Computed values

Formula & Symmetry & Functional & Result \\
\hline
Cs3Sn2I4Br3 & Imm2 & r2SCAN+rVV10 & electron occupation of the 5p subshell per cesium atom 6.0; cesium 5p band centre (filled states only, valence band top at zero) -9.08 eV; electron occupation of the 5s subshell per tin atom 1.9; tin 5s band centre (filled states only, valence band top at zero) -6.22 eV; electron occupation of the 5p subshell per tin atom 1.7; electron occupation of the 5p subshell per iodine atom 5.5 \\
CsGdHgSe3 & No. 63 & r2SCAN+rVV10 & electron occupation of the 5p subshell per cesium atom 6.0; cesium 5p band centre (filled states only, valence band top at zero) -8.04 eV; electron occupation of the 5d subshell per gadolinium atom 1.9; electron occupation of the 4f subshell per gadolinium atom 7.1; gadolinium 4f band centre (filled states only, valence band top at zero) -4.59 eV; electron occupation of the 5d subshell per mercury atom 9.9 \\
PaCrAl & No. 12 & r2SCAN & electron occupation of the 6d subshell per protactinium atom 3.2; normalized first moment of the occupied Pa 6d projected density of states about EF -2.30 eV; electron occupation of the 5f subshell per protactinium atom 1.7; normalized first moment of the occupied Pa 5f projected density of states about EF -1.05 eV; electron occupation of the 3d subshell per chromium atom 5.2; normalized first moment of the occupied Cr 3d projected density of states about EF -1.58 eV \\
Ca5In4Sb5 & No. 104 & r2SCAN+rVV10 & electron occupation of the 5s subshell per indium atom 1.2; normalized first moment of the occupied In 5s projected density of states about EF -5.80 eV; electron occupation of the 5p subshell per indium atom 2.3; electron occupation of the 5s subshell per antimony atom 1.7; normalized first moment of the occupied Sb 5s projected density of states about EF -8.85 eV; electron occupation of the 5p subshell per antimony atom 4.2 \\
Ce2W2N5H & No. 38 & r2SCAN & electron occupation of the 5d subshell per cerium atom 1.4; normalized first moment of the occupied Ce 5d projected density of states about EF -4.53 eV; electron occupation of the 4f subshell per cerium atom 1.2; normalized first moment of the occupied Ce 4f projected density of states about EF -0.66 eV; electron occupation of the 5d subshell per tungsten atom 3.8; normalized first moment of the occupied W 5d projected density of states about EF -4.81 eV \\
La3Pd4Al7 & C2/m & r2SCAN & electron occupation of the 3p subshell per aluminum atom 2.1; normalized first moment of the occupied Al 3p projected density of states about EF -2.92 eV \\
Ba3Sn2 & No. 96 & r2SCAN & electron occupation of the 5p subshell per barium atom 6.0; barium 5p band centre (filled states only, valence band top at zero) -14.02 eV; electron occupation of the 5s subshell per tin atom 1.7; tin 5s band centre (filled states only, valence band top at zero) -6.40 eV; electron occupation of the 5p subshell per tin atom 4.0; tin 5p band centre (filled states only, valence band top at zero) -1.06 eV \\
RaUO4 & No. 57 & r2SCAN & electron occupation of the 6d subshell per uranium atom 1.7; uranium 6d band centre (filled states only, valence band top at zero) -2.93 eV; electron occupation of the 5f subshell per uranium atom 2.5; uranium 5f band centre (filled states only, valence band top at zero) -1.63 eV; electron occupation of the 2p subshell per oxygen atom 4.7; oxygen 2p band centre (filled states only, valence band top at zero) -1.89 eV \\
MnMoN2 & No. 57 & r2SCAN & electron occupation of the 3d subshell per manganese atom 5.3; manganese 3d band centre (filled states only, valence band top at zero) -3.22 eV; electron occupation of the 4d subshell per molybdenum atom 4.3; molybdenum 4d band centre (filled states only, valence band top at zero) -4.21 eV; electron occupation of the 2p subshell per nitrogen atom 4.2; nitrogen 2p band centre (filled states only, valence band top at zero) -5.09 eV \\
LaNiCN & No. 129 & r2SCAN & electron occupation of the 2p subshell per carbon atom 2.9; normalized first moment of the occupied C 2p projected density of states about EF -5.31 eV; electron occupation of the 2p subshell per nitrogen atom 3.7; normalized first moment of the occupied N 2p projected density of states about EF -4.78 eV \\
Y3PdSi3 & No. 44 & r2SCAN & electron occupation of the 4d subshell per yttrium atom 2.1; normalized first moment of the occupied Y 4d projected density of states about EF -2.20 eV; electron occupation of the 4d subshell per palladium atom 9.2; normalized first moment of the occupied Pd 4d projected density of states about EF -3.86 eV; electron occupation of the 3p subshell per silicon atom 3.0; normalized first moment of the occupied Si 3p projected density of states about EF -2.90 eV \\
ScHfAl2 & No. 65 & r2SCAN & electron occupation of the 3d subshell per scandium atom 1.9; normalized first moment of the occupied Sc 3d projected density of states about EF -1.64 eV; electron occupation of the 5d subshell per hafnium atom 3.2; normalized first moment of the occupied Hf 5d projected density of states about EF -1.95 eV; electron occupation of the 3p subshell per aluminum atom 2.3; normalized first moment of the occupied Al 3p projected density of states about EF -2.77 eV \\
(NH4)2C6O8N6 & No. 12 & r2SCAN+rVV10 & electron occupation of the 2p subshell per nitrogen atom 2.9; nitrogen 2p band centre (filled states only, valence band top at zero) -7.20 eV \\
Pb2PtPuO6 & C2/m & r2SCAN+U & electron occupation of the 6d subshell per plutonium atom 1.5; normalized first moment of the occupied Pu 6d projected density of states about EF -4.99 eV; electron occupation of the 5f subshell per plutonium atom 4.9; normalized first moment of the occupied Pu 5f projected density of states about EF -2.05 eV; electron occupation of the 2p subshell per oxygen atom 4.7; normalized first moment of the occupied O 2p projected density of states about EF -3.73 eV \\
BaSn2O3 & C2/c & r2SCAN & electron occupation of the 5p subshell per barium atom 5.9; barium 5p band centre (filled states only, valence band top at zero) -12.35 eV; electron occupation of the 5s subshell per tin atom 1.4; tin 5s band centre (filled states only, valence band top at zero) -5.21 eV; electron occupation of the 5p subshell per tin atom 1.4; tin 5p band centre (filled states only, valence band top at zero) -3.28 eV \\
ordered Ta0.7Nb0.3 & No. 11 & r2SCAN & electron occupation of the 5d subshell per tantalum atom 4.0; normalized first moment of the occupied Ta 5d projected density of states about EF -1.69 eV; electron occupation of the 4d subshell per niobium atom 4.3; normalized first moment of the occupied Nb 4d projected density of states about EF -1.69 eV \\
IrPtSb4 & No. 14 & r2SCAN & electron occupation of the 5d subshell per iridium atom 8.2; normalized first moment of the occupied Ir 5d projected density of states about EF -2.53 eV; electron occupation of the 5d subshell per platinum atom 9.0; normalized first moment of the occupied Pt 5d projected density of states about EF -3.53 eV; electron occupation of the 5s subshell per antimony atom 1.7; normalized first moment of the occupied Sb 5s projected density of states about EF -9.14 eV \\
Ir2Ge5 & No. 15 & r2SCAN & electron occupation of the 5d subshell per iridium atom 8.0; normalized first moment of the occupied Ir 5d projected density of states about EF -3.35 eV; electron occupation of the 4s subshell per germanium atom 1.4; normalized first moment of the occupied Ge 4s projected density of states about EF -8.64 eV; electron occupation of the 4p subshell per germanium atom 2.6; normalized first moment of the occupied Ge 4p projected density of states about EF -4.05 eV \\
Li4Y3AsS8 & No. 166 & r2SCAN & electron occupation of the 4d subshell per yttrium atom 1.8; electron occupation of the 4s subshell per arsenic atom 2.0; arsenic 4s band centre (filled states only, valence band top at zero) -9.53 eV; electron occupation of the 4p subshell per arsenic atom 2.4; electron occupation of the 3p subshell per sulfur atom 4.9; sulfur 3p band centre (filled states only, valence band top at zero) -2.01 eV \\
ordered HfPdAuIn0.5Al0.5 & No. 115 & r2SCAN & electron occupation of the 5s subshell per indium atom 1.1; normalized first moment of the occupied In 5s projected density of states about EF -6.66 eV; electron occupation of the 5p subshell per indium atom 2.6; normalized first moment of the occupied In 5p projected density of states about EF -3.50 eV; electron occupation of the 3p subshell per aluminum atom 2.5; normalized first moment of the occupied Al 3p projected density of states about EF -3.61 eV \\
K2AsOF5 & No. 107 & r2SCAN & electron occupation of the 2p subshell per oxygen atom 5.0; oxygen 2p band centre (filled states only, valence band top at zero) -0.72 eV; electron occupation of the 2p subshell per fluorine atom 5.6; fluorine 2p band centre (filled states only, valence band top at zero) -3.79 eV \\
CuGeF5 & Immm & r2SCAN & electron occupation of the 3d subshell per copper atom 9.8; copper 3d band centre (filled states only, valence band top at zero) -0.53 eV; electron occupation of the 4s subshell per germanium atom 0.5; germanium 4s band centre (filled states only, valence band top at zero) -11.98 eV; electron occupation of the 4p subshell per germanium atom 0.7; germanium 4p band centre (filled states only, valence band top at zero) -9.11 eV \\
Sc2NiAs2 & No. 194 & r2SCAN & electron occupation of the 4p subshell per arsenic atom 4.1; normalized first moment of the occupied As 4p projected density of states about EF -3.51 eV \\
BaZn3(BO3)2F2 & No. 147 & r2SCAN & electron occupation of the 5p subshell per barium atom 6.0; barium 5p band centre (filled states only, valence band top at zero) -10.45 eV; electron occupation of the 3d subshell per zinc atom 9.9; zinc 3d band centre (filled states only, valence band top at zero) -3.99 eV; electron occupation of the 2p subshell per boron atom 1.0; boron 2p band centre (filled states only, valence band top at zero) -4.57 eV \\